We ran PBE0-D3(BJ)/SMD//B3LYP-D4 on the reaction Si(OH)$_{3}$(SiH$_{2}$CH$_{3}$) + H$_{2}$O → SiH$_{3}$(CH$_{3}$) + Si(OH)$_{4}$ in aqueous solution (undissociated molecules at 1 mol/L in pure water, no explicit solvent) (remark: checked against only a few measurements) and found that its Gibbs energy of reaction at 25 °C is -113.4 kJ/mol. We ran HSE06 on Cu$_{Hf}$ in monoclinic HfO$_{2}$ [P2$_{1}$/c] (charge -2, spin 1/2, about C1 symmetry, nucleus: O with 1 Cu at 1.93 Å and 2 Hf at 2.01 to 2.08 Å, 1.93 Å from the atom with the most spin) and found that its principal ¹⁷O hyperfine value (smallest in size) is -34.6 MHz, its principal ¹⁷O hyperfine value (middle in size) is -35.0 MHz, its principal ¹⁷O hyperfine value (largest in size) is -69.8 MHz and its core-polarization part of the isotropic ¹⁷O hyperfine coupling is 8.83 MHz. We ran r2SCAN on an In atom (bonded to 5 O and 1 H; to 6 O without the defect; 2.31 Å from the defect) at an O vacancy holding one H (charge -1; as H on metal; the missing O was bonded to 1 In, 2 Ga and 1 Zn; nearest metals Ga at 1.8 Å, Ga at 2.1 Å, In at 2.3 Å, Zn at 2.4 Å and In at 3.7 Å) in InGaZnO$_{4}$ in the amorphous phase (remark: such values missed their lab check, which had only other elements; a learned potential made the glass; metals trap two of the electrons, and in HSE06 such forms are almost never as stable as charge +1) and found that its quadrupole coupling C_Q of ¹¹⁵In is 246 MHz and its field-gradient asymmetry η is 0.86. We ran r2SCAN+rVV10 on wurtzite ZnO with 66.7% Mg on the cation sublattice ((0001) film at 0% biaxial strain, one quasi-random Mg32Zn16O48 cell) (remark: not checked against measurements) and found that its electromechanical coupling kt² is 20.4 %. We ran RPBE//rev-vdW-DF2 on an adlayer of AlCl on Al-terminated θ-CuAl2(001) (1.46 nm² cell) (remark: not checked against measurements; at best metastable in rev-vdW-DF2) and found that its mean adsorption energy per adsorbate (negative if bound) (10.9 per nm²) is -1.03 eV. We ran optB86b-vdW on r2SCAN geometries on Au$_{Ti}$ in N1 Ti1 [Fm$\bar{3}$m] (rich limits set by the pure elements or spontaneous vacancies, ignoring other compounds) (remark: not checked against measurements) and found that its solution energy (Ti-rich, Au from bulk Au) is 7.44 eV and its solution energy (N-rich, Au from bulk Au) is 4.92 eV. When the band of the bend of OH bonded to Ge (4 modes per cell) on Ge(100)-(2×1), with one OH and one H on each dimer, and every OH on the same side of the row (1.3 nm² cell) is calculated with PBEsol (remark: not checked against measurements), the infrared intensity (per cell, field normal to the surface) is 130 km/mol. We ran PBE0-D3(BJ)//ωB97X-D3(BJ) on gaseous WCl3Br (name: bromotrichlorotungsten) (remark: the singlet is spin-contaminated, so the true gap is probably about twice this) and found that its electronic energy of the singlet relative to the triplet is 0.33 eV.